Simulation summary

## amorphous SiO2-B2O3-P2O5 (molar ratio 66.7:20:13.3)
r2SCAN+rVV10 results
remark: a learned potential made the glass
κ_min (Cahill-Pohl, 300 K): 0.97 W m-1 K-1
high-temperature k_min from the Cahill model: 1.1 W m-1 K-1
longitudinal acoustic velocity: 4.96 km s⁻¹
shear wave speed: 3.05 km s⁻¹

## amorphous Ta2O5-Nb2O5-GeO2 (molar ratio 49.1:26.3:24.6)
r2SCAN+rVV10 results
remark: a learned potential made the glass
κ_min (Cahill-Pohl, 300 K): 0.78 W m-1 K-1
high-temperature k_min from the Cahill model: 0.83 W m-1 K-1
longitudinal acoustic velocity: 4.11 km s⁻¹
shear wave speed: 2.35 km s⁻¹

## amorphous In2O3-SiO2-SnO2-ZnO (molar ratio 38.9:34.7:15.3:11.1)
r2SCAN+rVV10 results
remark: a learned potential made the glass
κ_min (Cahill-Pohl, 300 K): 0.91 W m-1 K-1
high-temperature k_min from the Cahill model: 1.0 W m-1 K-1
longitudinal acoustic velocity: 5.05 km s⁻¹
shear wave speed: 2.52 km s⁻¹

## amorphous N48.8Si51.2 (ρ = 3.1 g/cm³)
r2SCAN+rVV10 results
remark: a learned potential made the glass
κ_min (Cahill-Pohl, 300 K): 1.5 W m-1 K-1
high-temperature k_min from the Cahill model: 2.3 W m-1 K-1
longitudinal acoustic velocity: 9.90 km s⁻¹
shear wave speed: 5.66 km s⁻¹

## amorphous Al0.94Si0.06O0.97N0.38
r2SCAN+rVV10 results
remark: a learned potential made the glass
κ_min (Cahill-Pohl, 300 K): 1.5 W m-1 K-1
high-temperature k_min from the Cahill model: 2.0 W m-1 K-1
longitudinal acoustic velocity: 8.54 km s⁻¹
shear wave speed: 4.79 km s⁻¹

## amorphous La53Ti47 oxide
r2SCAN+rVV10 results
remark: a learned potential made the glass
κ_min (Cahill-Pohl, 300 K): 0.88 W m-1 K-1
high-temperature k_min from the Cahill model: 0.98 W m-1 K-1
longitudinal acoustic velocity: 5.09 km s⁻¹
shear wave speed: 2.60 km s⁻¹

## amorphous Sb37Se32Ge31
r2SCAN+rVV10 results
remark: a learned potential made the glass; its conductivities tend to be high
κ_min (Cahill-Pohl, 300 K): 0.34 W m-1 K-1
high-temperature k_min from the Cahill model: 0.35 W m-1 K-1
longitudinal acoustic velocity: 2.78 km s⁻¹
shear wave speed: 1.54 km s⁻¹

## amorphous La0.5Al0.4Hf0.1O0.93N0.42
r2SCAN+rVV10 results
remark: a learned potential made the glass
κ_min (Cahill-Pohl, 300 K): 0.84 W m-1 K-1
high-temperature k_min from the Cahill model: 0.92 W m-1 K-1
longitudinal acoustic velocity: 4.91 km s⁻¹
shear wave speed: 2.55 km s⁻¹